Al2AsSb (P-4m2), on the lattice of Al2PSb | PBEsol | lowest q = 0 optical phonon frequency ν$_{opt}$ (minus sign if imaginary): 62.67 cm-1